According to HSE06 hybrid DFT, Pt on Zn's site in wurtzite ZnO in P63mc (charge +2, spin 1, about C3v symmetry, nucleus: Zn with 4 O at 1.92 to 2.07 Å, 3.04 Å from the atom with the most spin, mean of 3 alike) (remark: the ground state is unsure; the isotropic part lacks core polarization) has a principal component of A(⁶⁷Zn) with the smallest absolute value of -2.30 MHz, an intermediate-magnitude principal value of the ⁶⁷Zn hyperfine tensor of -2.47 MHz and a zinc-67 hyperfine interaction along the principal axis of strongest coupling of -2.56 MHz.
According to HSE06 hybrid DFT, a defect pair of a zinc-on-gallium antisite and a zinc-on-gallium antisite in InGaZnO4 in No. 10 (Ga and Zn ordered in rows, charge -1, spin 1/2, about Cs symmetry, nucleus: Zn with 4 O at 1.96 to 2.04 Å, part of the defect, 2.04 Å from the atom with the most spin, mean of 2 alike) (remark: the isotropic part lacks core polarization) has a principal component of A(⁶⁷Zn) with the smallest absolute value of -12.1 MHz, an intermediate-magnitude principal value of the ⁶⁷Zn hyperfine tensor of -12.5 MHz and a zinc-67 hyperfine interaction along the principal axis of strongest coupling of -14.0 MHz.